Simulation summary

1. Cs₂PoBrCl₅ [No. 107]: HSE06 (remark: doubtful: it includes the strain energy of another functional's geometry) energy of mixing ΔE_mix (reference states: Cs₂PoBr₆ and Cs₂PoCl₆, both in space group Fm-3m) 1.879 meV atom⁻¹